Simulation summary

r2SCAN on r2SCAN+rVV10 geometries run on a-SiO2 (4.1 Si-CH3/nm²), surface C atom (bonded to 3 H, and to C of the adsorbate; 0.8 Å below the adsorbate-free surface's top heavy atom) beside reacted C2H4 (turned into C3H7 (with CH3 from the slab, on Si)), areal coverage of 0.69 per square nanometer (remark: one small patch, and a learned potential made the glass; other products may be lower) finished: Bader charge of C (ground state) = 0.01 e, Bader charge of C (with the core hole, counting its charge) = -1.09 e